Simulation summary

Q: What does DFT (r2SCAN) give for W3MoSi8 (Cmmm) (+1% biaxial strain in the (100) plane, other dimensions held)?
A: The strain energy per atom is 4.989 meV atom⁻¹ and the average in-plane stress (σ_xx + σ_yy)/2 (tensile > 0) is 5.907 GPa.

Q: What does r2SCAN+D4 give for orthorhombic SiS2 (Ibam) (+2.4% biaxial strain in the (001) plane)?
A: The ε_s is 4.7.

Q: What does DFT (r2SCAN) give for gold tin antimonide (AuSn8Sb) (C222, No. 21) ((001) plane strained biaxially by +2.25%)?
A: The calculated bandgap is 0.00 eV.

Q: What does DFT-PBE give for HgCd2Zn2S5 (R3m) (+2% biaxial strain in the (0001) plane)?
A: The calculated bandgap is 0.65 eV.